Mo(OH)F4* + H* -> MoF4* + H2O* on Mo (110)
functional: optB88-vdW//rev-vdW-DF2
remark: the same calculation in rev-vdW-DF2 missed its lab check; a lower path, on which other bonds change too, may exist
ETS − EIS, with the reactants adsorbed separately as the initial state: 1.82 eV